Q: What does PET-OMat-S (machine-learned potential) give for Hf2TiRuN4 [Pmmm]?
A: The volume is 10.8 Å³ per atom.